LuRbAsI in No. 160
functional: MACE-MPA-0 (machine-learned potential)
lowest zone-center optical phonon frequency (negative if imaginary): 43.90 cm^-1

MgZnO2 in P-4m2, +1% biaxial strain in the (001) plane, other dimensions held
functional: DFT-LDA
lowest zone-center optical phonon frequency (negative if imaginary): 186.2 cm^-1

Zn2SnGeO6 in R3
functional: MACE-MPA-0+D3(BJ) (machine-learned potential)
lowest zone-center optical phonon frequency (negative if imaginary): 113.7 cm^-1

SiGe in No. 156
functional: GGA-PBEsol
lowest zone-center optical phonon frequency (negative if imaginary): 45.10 cm^-1

TiHfPb₂O₆ in No. 25
functional: SevenNet-0 (machine-learned potential)
lowest zone-center optical phonon frequency (negative if imaginary): -40.72 cm^-1

PbZn in No. 187
functional: GGA-PBEsol
lowest zone-center optical phonon frequency (negative if imaginary): 70.05 cm^-1

Ba2TiNbO6 in P-3m1
functional: SevenNet-0 (machine-learned potential)
lowest zone-center optical phonon frequency (negative if imaginary): -81.20 cm^-1

PbPtCl₆ (lead hexachloroplatinate) in No. 166
functional: SevenNet-l3i5 (machine-learned potential)
remark: doubtful: it relaxed to a cell whose proportions differ from the given one's by over 8%
lowest zone-center optical phonon frequency (negative if imaginary): 11.30 cm^-1